First-principles data

Ga2PtZn in Cmcm | r²SCAN | electrons per atom (filled shells, Pt 5d) 9.0 | band centre from the Fermi level (filled shells, Pt 5d) -4.14 eV | electrons per atom (filled shells, Zn 3d) 10 | band centre from the Fermi level (filled shells, Zn 3d) -7.53 eV | electrons per atom (filled shells, Ga 4s) 1.2 | band centre from the Fermi level (filled shells, Ga 4s) -6.71 eV
AuSiTh in P-6m2 | r²SCAN | electrons per atom (filled shells, Si 3p) 3.1 | band centre from the Fermi level (filled shells, Si 3p) -2.93 eV
Ba3O9PuZr2 in P-3m1 | r²SCAN+U | electrons per atom (filled shells, Ba 5p) 5.9 | band centre from the valence band top (filled shells, Ba 5p) -12.03 eV | electrons per atom (filled shells, Pu 6d) 1.5 | band centre from the valence band top (filled shells, Pu 6d) -3.55 eV | electrons per atom (filled shells, Pu 5f) 4.8 | band centre from the valence band top (filled shells, Pu 5f) -1.13 eV
Li2N4PaU in I-4m2 | r²SCAN | electrons per atom (filled shells, Pa 6d) 2.0 | band centre from the valence band top (filled shells, Pa 6d) -4.18 eV | electrons per atom (filled shells, Pa 5f) 1.5 | band centre from the valence band top (filled shells, Pa 5f) -2.89 eV | electrons per atom (filled shells, U 6d) 1.9 | band centre from the valence band top (filled shells, U 6d) -4.12 eV
Al3Au5La2 in Ibam | r²SCAN | electrons per atom (filled shells, La 5d) 2.1 | band centre from the Fermi level (filled shells, La 5d) -2.54 eV | electrons per atom (filled shells, La 4f) 0.2 | band centre from the Fermi level (filled shells, La 4f) -2.14 eV | electrons per atom (filled shells, Au 5d) 9.6 | band centre from the Fermi level (filled shells, Au 5d) -5.13 eV
Al3Ti6Zn in P21/m | r²SCAN | electrons per atom (filled shells, Ti 3d) 3.0 | band centre from the Fermi level (filled shells, Ti 3d) -1.36 eV | electrons per atom (filled shells, Zn 3d) 9.9 | band centre from the Fermi level (filled shells, Zn 3d) -7.35 eV | electrons per atom (filled shells, Al 3p) 2.6 | band centre from the Fermi level (filled shells, Al 3p) -2.78 eV
CuPuS3Tl in Cmcm | r²SCAN | electrons per atom (filled shells, Pu 5f) 5.1 | band centre from the valence band top (filled shells, Pu 5f) -1.38 eV | electrons per atom (filled shells, S 3p) 4.5 | band centre from the valence band top (filled shells, S 3p) -2.79 eV
AcRb4Te8U3 in R-3m | r²SCAN+rVV10 | electrons per atom (filled shells, U 5f) 3.2 | band centre from the valence band top (filled shells, U 5f) -0.24 eV | electrons per atom (filled shells, Te 5s) 1.7 | band centre from the valence band top (filled shells, Te 5s) -11.04 eV | electrons per atom (filled shells, Te 5p) 4.7 | band centre from the valence band top (filled shells, Te 5p) -2.69 eV
BaCuO2 in Cmcm | r²SCAN | electrons per atom (filled shells, Ba 5p) 5.9 | band centre from the valence band top (filled shells, Ba 5p) -11.84 eV | electrons per atom (filled shells, Cu 3d) 9.3 | band centre from the valence band top (filled shells, Cu 3d) -2.85 eV | electrons per atom (filled shells, O 2p) 5.2 | band centre from the valence band top (filled shells, O 2p) -2.98 eV
AlFeH3 in Cmcm | r²SCAN+rVV10 | electrons per atom (filled shells, Fe 3d) 7.2 | band centre from the valence band top (filled shells, Fe 3d) -2.78 eV | electrons per atom (filled shells, Al 3p) 2.0 | band centre from the valence band top (filled shells, Al 3p) -5.65 eV | electrons per atom (filled shells, H 1s) 1.1 | band centre from the valence band top (filled shells, H 1s) -6.17 eV
Br5SbTl2 in C2 | r²SCAN+rVV10 | electrons per atom (filled shells, Tl 6s) 2.0 | band centre from the valence band top (filled shells, Tl 6s) -3.74 eV | electrons per atom (filled shells, Tl 6p) 0.8 | electrons per atom (filled shells, Sb 5s) 1.9 | band centre from the valence band top (filled shells, Sb 5s) -7.82 eV | electrons per atom (filled shells, Sb 5p) 2.2
Li2Pb3US6 in C2/m | r²SCAN | electrons per atom (filled shells, Pb 6s) 1.9 | band centre from the valence band top (filled shells, Pb 6s) -7.43 eV | electrons per atom (filled shells, Pb 6p) 1.5 | electrons per atom (filled shells, U 6d) 2.4 | electrons per atom (filled shells, U 5f) 2.9 | band centre from the valence band top (filled shells, U 5f) -0.74 eV
Cu3S8Tl3V2 in C2 | r²SCAN | electrons per atom (filled shells, Tl 6s) 1.9 | band centre from the valence band top (filled shells, Tl 6s) -4.60 eV | electrons per atom (filled shells, Tl 6p) 0.8 | electrons per atom (filled shells, Cu 3d) 9.6 | band centre from the valence band top (filled shells, Cu 3d) -2.41 eV | electrons per atom (filled shells, V 3d) 3.8
ZrRhGe in P-62m | r²SCAN | electrons per atom (filled shells, Zr 4d) 2.9 | band centre from the Fermi level (filled shells, Zr 4d) -2.90 eV | electrons per atom (filled shells, Rh 4d) 8.3 | band centre from the Fermi level (filled shells, Rh 4d) -3.31 eV | electrons per atom (filled shells, Ge 4s) 1.4 | band centre from the Fermi level (filled shells, Ge 4s) -9.52 eV
CPY4 in C2/c | r²SCAN+rVV10 | electrons per atom (filled shells, Y 4d) 1.9 | electrons per atom (filled shells, C 2p) 3.4 | band centre from the Fermi level (filled shells, C 2p) -2.02 eV | electrons per atom (filled shells, P 3p) 3.9 | band centre from the Fermi level (filled shells, P 3p) -3.00 eV
C5H3N3OS in C2/c | r²SCAN+rVV10 | electrons per atom (filled shells, N 2p) 2.9 | band centre from the valence band top (filled shells, N 2p) -5.47 eV | electrons per atom (filled shells, S 3p) 3.7 | band centre from the valence band top (filled shells, S 3p) -3.17 eV
Ca2Pd2Sn in Immm | r²SCAN | electrons per atom (filled shells, Pd 4d) 9.5 | band centre from the Fermi level (filled shells, Pd 4d) -2.97 eV | electrons per atom (filled shells, Sn 5s) 1.6 | band centre from the Fermi level (filled shells, Sn 5s) -7.42 eV | electrons per atom (filled shells, Sn 5p) 3.5 | band centre from the Fermi level (filled shells, Sn 5p) -2.38 eV
As5La6Sb in C2/m | r²SCAN+rVV10 | electrons per atom (filled shells, La 5d) 1.9 | electrons per atom (filled shells, La 4f) 0.2 | band centre from the Fermi level (filled shells, La 4f) -1.17 eV | electrons per atom (filled shells, Sb 5s) 1.5 | band centre from the Fermi level (filled shells, Sb 5s) -8.27 eV | electrons per atom (filled shells, Sb 5p) 3.8
HfLa2N4Y in P2/m | r²SCAN | electrons per atom (filled shells, La 5d) 1.5 | band centre from the Fermi level (filled shells, La 5d) -2.95 eV | electrons per atom (filled shells, La 4f) 0.2 | band centre from the Fermi level (filled shells, La 4f) -2.54 eV | electrons per atom (filled shells, Y 4d) 1.4 | band centre from the Fermi level (filled shells, Y 4d) -3.06 eV
C8H14INO2Si in P21 | r²SCAN+rVV10 | electrons per atom (filled shells, C 2p) 2.9 | band centre from the valence band top (filled shells, C 2p) -5.29 eV | electrons per atom (filled shells, O 2p) 4.5 | band centre from the valence band top (filled shells, O 2p) -5.00 eV | electrons per atom (filled shells, I 5p) 5.7 | band centre from the valence band top (filled shells, I 5p) -0.18 eV
BiIrO6Zr in P-31c | r²SCAN | electrons per atom (filled shells, Ir 5d) 6.4 | band centre from the Fermi level (filled shells, Ir 5d) -4.52 eV | electrons per atom (filled shells, O 2p) 4.9 | band centre from the Fermi level (filled shells, O 2p) -3.96 eV
GePdTm in Imm2 | r²SCAN | electrons per atom (filled shells, Ge 4p) 3.1 | band centre from the Fermi level (filled shells, Ge 4p) -3.05 eV
AgCa4N in Cmcm | r²SCAN+rVV10 | electrons per atom (filled shells, Ag 4d) 9.9 | band centre from the Fermi level (filled shells, Ag 4d) -4.74 eV | electrons per atom (filled shells, N 2p) 4.9 | band centre from the Fermi level (filled shells, N 2p) -2.57 eV
Ca4GaIr in C2/c | r²SCAN | electrons per atom (filled shells, Ir 5d) 8.8 | band centre from the Fermi level (filled shells, Ir 5d) -2.13 eV | electrons per atom (filled shells, Ga 4s) 1.7 | band centre from the Fermi level (filled shells, Ga 4s) -5.79 eV | electrons per atom (filled shells, Ga 4p) 3.5 | band centre from the Fermi level (filled shells, Ga 4p) -1.08 eV
Cl10Cs3Nb2O in I4/mmm | r²SCAN+rVV10 | electrons per atom (filled shells, Cs 5p) 6.0 | band centre from the valence band top (filled shells, Cs 5p) -8.11 eV | electrons per atom (filled shells, Nb 4d) 3.0 | band centre from the valence band top (filled shells, Nb 4d) -4.90 eV | electrons per atom (filled shells, O 2p) 4.6 | band centre from the valence band top (filled shells, O 2p) -5.59 eV
C6H2CaO4S in Pbcm | r²SCAN+rVV10 | electrons per atom (filled shells, S 3p) 3.7 | band centre from the valence band top (filled shells, S 3p) -3.02 eV
LaMnSb3 in Pbcm | r²SCAN+rVV10 | electrons per atom (filled shells, La 5d) 2.2 | band centre from the Fermi level (filled shells, La 5d) -2.82 eV | electrons per atom (filled shells, La 4f) 0.2 | band centre from the Fermi level (filled shells, La 4f) -1.63 eV | electrons per atom (filled shells, Mn 3d) 5.6 | band centre from the Fermi level (filled shells, Mn 3d) -3.21 eV
Ti2Pd2Zn in P4/mbm | r²SCAN | electrons per atom (filled shells, Ti 3d) 2.9 | band centre from the Fermi level (filled shells, Ti 3d) -1.99 eV | electrons per atom (filled shells, Pd 4d) 9.2 | band centre from the Fermi level (filled shells, Pd 4d) -4.19 eV | electrons per atom (filled shells, Zn 3d) 10 | band centre from the Fermi level (filled shells, Zn 3d) -7.11 eV
N6Np2PuU3 in C2/m | r²SCAN | electrons per atom (filled shells, Np 5f) 3.9 | band centre from the Fermi level (filled shells, Np 5f) -0.95 eV | electrons per atom (filled shells, Pu 6d) 1.7 | band centre from the Fermi level (filled shells, Pu 6d) -2.65 eV | electrons per atom (filled shells, Pu 5f) 5.2 | band centre from the Fermi level (filled shells, Pu 5f) -1.08 eV
CaGaRh3Si in P-6m2 | r²SCAN | electrons per atom (filled shells, Si 3p) 2.7 | band centre from the Fermi level (filled shells, Si 3p) -4.01 eV
C10H9ClN2O4 in Pc | r²SCAN+rVV10 | electrons per atom (filled shells, N 2p) 3.6 | band centre from the valence band top (filled shells, N 2p) -4.99 eV | electrons per atom (filled shells, Cl 3p) 1.4 | band centre from the valence band top (filled shells, Cl 3p) -7.63 eV
CuPd3Zn2 in Cmmm | r²SCAN | electrons per atom (filled shells, Pd 4d) 9.6 | band centre from the Fermi level (filled shells, Pd 4d) -3.30 eV | electrons per atom (filled shells, Cu 3d) 9.8 | band centre from the Fermi level (filled shells, Cu 3d) -2.40 eV | electrons per atom (filled shells, Zn 3d) 10 | band centre from the Fermi level (filled shells, Zn 3d) -7.49 eV